A15 Ti$_{3}$Pt(210) surface was studied in r²SCAN+rVV10, where its surface energy equals 2.48 J/m2.

Ca$_{3}$La$_{8}$N$_{9}$H$_{2}$(100) surface [C2/m] was studied in r²SCAN+rVV10, where its surface energy equals 0.86 J/m2.